Calculated properties

At the r2SCAN+D3(BJ) level, a neutral Nb vacancy in MoNbS4 [P-6m2] (under -1.2% of biaxial strain in the (0001) plane, 24-atom cell, from the pure elements) shows an E_form of 5.75 eV.

According to AM05, a neutral Sb monovacancy (V_Sb) (site 2 of 2) in hexagonal GST-147 [P-3m1, No. 164] (36-atom cell, μ_i = μ_i(pure element)) (remark: doubtful: it includes the strain energy of another functional's geometry) has an E_form of 1.60 eV.

At the PBEsol+D3(BJ) level, a neutral Al monovacancy (V_Al) (site 1 of 3) in Ga4Al3As7 [Cm, No. 8] (42-atom cell, μ_i = μ_i(pure element)) (remark: doubtful: it includes the strain energy of another functional's geometry) shows an E_form of 4.05 eV.

According to LDA, a neutral Pb monovacancy (V_Pb) in orthorhombic lead(II) oxide (lead-rich, 32 atoms/cell) (remark: doubtful: it includes the strain energy of another functional's geometry) has an E_form of 3.66 eV.